We ran PBEsol on the (0001) facet of Mo$_{2}$As$_{2}$O (R$\bar{3}$m, No. 166) (t$_{film}$ = 18.9 Å) and found that its mean distance to the nearest neighbour is 2.102 Å, its distance between the film's outermost nuclei is 17.40 Å and its shortest distance between two atoms is 1.744 Å.
When Mn$_{2}$Co$_{4}$TlGa (R$\bar{3}$m, No. 166) is calculated with PBE (remark: doubtful), the density of states within about 0.4 eV of the Fermi level is 0.766 states/eV per atom and the spin polarisation near the Fermi level is 30.32 %.